With r²SCAN, we obtain for RbNi12Be8CdAs4 (space group Pmmm) a volume per atom of 13 Å³/atom.
Calculations on MgPd₂Sn (space group I4/mmm, No. 139) with r²SCAN yield a volume per atom of 17 Å³/atom.
Calculations on InSb3(PO4)6 (space group Pc) with HSE06 yield a volume per atom of 13 Å³/atom.
With r²SCAN, we obtain for ScTiO (space group P4/nmm, No. 129) a volume per atom of 13 Å³/atom.
Calculations on Ti7C5As4 (space group R-3m) with r²SCAN yield a volume per atom of 14 Å³/atom.
With r2SCAN+rVV10, we obtain for K2PtTe2 (space group Immm) a volume per atom of 32 Å³/atom.
Calculations on Ta₃V₆Hg₂B₁₆ (space group R3̄m, No. 166) with r²SCAN yield a volume per atom of 9 Å³/atom.
Calculations on RaNiC2 (space group P4/nmm) with r2SCAN+rVV10 yield a volume per atom of 22 Å³/atom.